| compound | symmetry | system | theory | remark | result |
|---|---|---|---|---|---|
| cation-codoped polar orthorhombic ZrO$_{2}$ containing Mg (3.12% of cation sites) and Ta (6.25% of cation sites) | - | σ = 0, single SQS configuration, Zr$_{29}$Ta$_{2}$MgO$_{64}$ | r2SCAN+rVV10 | not checked against measurements | average high-frequency dielectric constant ε$_{∞}$ 5.06 |
| amorphous Ta$_{2}$O$_{5}$ (4.7 OH per nm²) that has undergone O-H* + MoF$_{6}$ → O-MoF$_{5}$* + HF | - | H2 adsorbed, 1.27 nm² supercell, gas pressure 10 Pa | transition-state theory on ωB97M-V//r2SCAN+rVV10 | not checked against measurements; one patch of a glass that a learned potential made; the precursor's own reaction is doubtful; the slab has a lower form | log10 of the equilibrium fractional coverage by the intact molecule at 250 °C, ignoring reactions -7.7 |
| gas-phase transition state leading from Pt(CH$_{3}$)$_{2}$ and H$_{2}$O to the oxidative-addition product PtH(CH$_{3}$)$_{2}$(OH) | - | on the singlet potential energy surface | ωB97X-D3(BJ) | - | imaginary frequency magnitude 896 cm⁻¹; sum of Hirshfeld charges on the atoms of the first reactant 0.21 e |
| bare (0001) face of Ru | - | one impact of a neutral 25 eV Ar atom, normal incidence, aimed 0.1 Å from the topmost Ru atom, impact parameters 0.10 Å to top-layer Ru and 1.48 Å to Ru lying 2.0 Å below the top, slab temperature 0 K, at maximum force on the projectile | r2SCAN molecular dynamics | one trajectory, not a mean | force acting on the projectile 72.7 eV/Å; r$_{NN}$(projectile–Ru) 1.48 Å; projectile depth below the topmost host atom (negative if above) -1.39 Å; E$_{kin}$ of the projectile 1.62 eV |
| Si–Si bond rupture in aqueous medium with OH⁻ as the etching species (silicon represented by the cluster SiH$_{2}$(OH)–Si(SiH$_{3}$)$_{3}$) | - | 3 extra explicit H2O, [etchant] = 1 M, associative pathway | ωB97M-V/C-PCM//B3LYP-D4 | this method missed its lab check | complexation free energy at 25 °C (reactant complex minus separated reactants) -18.2 kJ/mol; Gibbs free energy change at 25 °C from the separated reactants to transition state 1 (Si-O bond-forming step) 36.2 kJ/mol; G(first intermediate, adduct) − G(separated reactants) at 25 °C -5.4 kJ/mol; G(INT2) − G(separated reactants) at 25 °C (bond broken, new group on the center) -55.3 kJ/mol; TS3 free energy referenced to the free reactants (H transfer, 25 °C) -27.4 kJ/mol; ΔG of the product complex vs. separated reactants (25 °C) -91.8 kJ/mol |
| aqueous reaction H9FN6Si4 (SMILES F[Si]12N[SiH]3N[SiH](N[SiH](N3)N1)N2) + H2O → H11FN6OSi4 (SMILES N[SiH]1N[SiH]2N[SiH](N1)N[Si](O)(F)N2) | - | un-ionized molecules at 1 M in pure water, without explicit solvation | DLPNO-CCSD(T)/CBS//B3LYP-D4 plus ωB97M-V/SMD solvation | checked against only a few measurements | Gibbs free energy of reaction at 25 °C -89.2 kJ/mol |
| TiN | Fm$\bar{3}$m, No. 225 | freestanding (111) thin film (t = 3.06 nm), 25-atomic-layer slab, Ti termination on both surfaces, 300 K, current ∥ [10$\bar{1}$] | RPBE on rescaled r2SCAN geometries | not checked against measurements | Sharvin conductance per unit width with E$_{F}$ shifted by -0.2 eV 25.8 G₀/nm; Sharvin conductance per unit width with E$_{F}$ shifted by -0.1 eV 27.2 G₀/nm; Sharvin conductance per unit width with E$_{F}$ shifted by +0.1 eV 29.7 G₀/nm; Sharvin conductance per unit width with E$_{F}$ shifted by +0.2 eV 30.9 G₀/nm |
| Li atom inserted into amorphous MgSiO$_{3}$ | - | Fermi level in the centre of the gap | PBEsol on r2SCAN geometries | not checked against measurements; a learned potential made the glass | lowest-energy charge state 1 e |
| OH-terminated amorphous SiO$_{2}$ (4.1 OH nm⁻²) | - | reaction O-H* + MoCp2H2 → O-MoH(C5H5)2* + H2 (MoCp2H2 = bis(cyclopentadienyl)dihydridomolybdenum) at a full inhibitor layer of (dimethylamino)trimethylsilane (bound by SiMe3(NMe2) + H* → SiC3H9* + C2H7N; 2.8 per nm²), 1.45 nm² surface unit cell | optB88-vdW//r2SCAN+rVV10 | not checked against measurements; one patch of a glass that a learned potential made; the slab has a lower form | ΔE, separated reactants → adsorbed products 1.46 eV; ΔE, separated reactants → separated products 1.30 eV |
| RuAl | Pm-3m | free-standing 0.98 nm diameter [110] nanowire, 24 atoms per repeat, as Al12Ru12 | RPBE on rescaled r2SCAN geometries | - | electronic density of states at the Fermi energy, N(E$_{F}$) 0.794 states/(eV atom) |
| C | Fd$\bar{3}$m, No. 227 | substitutional Zr solute on the C site at a coherent (111) twin boundary, charge state 0 | PBEsol on r2SCAN geometries | not checked against measurements; a lower structure may be missing | segregation energy at the site closest to the fault plane (negative = bound) -0.037 eV; minimum segregation energy among sites near the fault, negative if attractive -0.458 eV |
| Be,O-codoped wurtzite Al$_{0.67}$Sc$_{0.33}$N with 8.33% of the cation sites occupied by Be and 8.33% of the anion sites by O | - | fully relaxed, single Al$_{28}$Sc$_{16}$Be$_{4}$N$_{44}$O$_{4}$ SQS, single domain | DFT-HSE06 | the same calculation in r2SCAN+rVV10 missed its lab check; uncertain, as one strain is very soft | piezo coefficient d31 -7.7 pm/V; piezo coefficient d15 -2.0 pm/V |
| phosphorus-doped oxide (PSG) with 1 P per 8 Si (Si$_{32}$P$_{4}$O$_{74}$ cell) | - | reaction P-O + H2 → P-H + H-O of one molecule with one P-O bond, P–O scission at a site chosen as representative, 1.57 Å bond, target P bound to 4 O, leaving-group O shared by 1 P and 1 Si with a bridging angle of 153° | r2SCAN+rVV10 | barely checked against measurements; the glass is a bond-switching model; probably about 0.2 eV too low, to judge by coupled cluster on molecules; the highest of 2 saddles; the H passes by way of another atom; a higher saddle may lie on the way | energy of the activated complex relative to the free gas and the bare glass 2.33 eV; reaction barrier measured from the molecule's most stable state beside the bond 2.47 eV |
| wurtzite Al$_{0.75}$Sc$_{0.25}$N:C,O (2.08% C and 2.08% O on an anion-site basis) | - | fully relaxed, single Al$_{36}$Sc$_{12}$CN$_{46}$O SQS, single domain | DFT-HSE06 | not checked against measurements | piezoelectric coefficient e$_{33}$ 2.40 C/m2; piezoelectric coefficient e$_{31}$ -0.74 C/m2; piezoelectric coefficient e$_{15}$ -0.25 C/m2; e$_{31}$,f -2.03 C/m2 |
| thermal ALD cycle MoCl$_{5}$ → purge → SiHCl$_{3}$ → purge → H$_{2}$ → purge for Mo$_{3}$Si on the Si-terminated (110) surface of Mo$_{3}$Si | - | doses: 10 Pa for 2 s then 100 Pa for 10 s then 100 Pa for 10 s, with 5 s purges | a mean-field microkinetic model on rev-vdW-DF2 (worse than guessing on published processes) | this model missed its lab check; some by-products' volatility is assumed; no growth of Mo3Si; that may be false, as this functional puts deposition too far uphill | net Mo gain per ALD cycle at a substrate temperature of 100 °C 0.00 atoms/nm²; net Si gain per ALD cycle at a substrate temperature of 100 °C 0.00 atoms/nm² |
| F-for-O substitution at the (100)-plane 180° ferroelectric domain wall in o-phase (Pca2_1) Hf$_{0.5}$Zr$_{0.5}$O$_{2}$ | - | with the tetragonal pattern reversed and the polar layers in register, cations ordered in planes that alternate along c, charge +1, defect at (0.25, 0.75, 0.25) of the non-polar parent's cell, 3-fold O site, one defect per 51 Å² of wall, wall moving with oxygen crossing the cation plane | HSE06 on r2SCAN+rVV10 geometries | not checked against measurements; uncorrected for its images' field, which can attract the wall | activation energy of the single wall step that crosses the defect, taken in the easier direction 0.002 eV; domain-wall step barrier through the defect, harder direction 0.299 eV; overall migration barrier of the domain wall past the defect in the easier direction 0.432 eV; overall DW propagation barrier across the defect site (harder direction) 0.446 eV |